Computed values

otherwise clean Si(001)-(2×1) surface, band of the Ge-H stretch of GeH bonded to Ge and two Si (one mode per cell) at the reacting site before the step Cl* + H* → HCl(g) (at the two atoms of one dimer (Ge-Cl and Ge-H)), cell area 2.4 nm² / GGA-PBEsol / harm. freq. 2029 cm^-1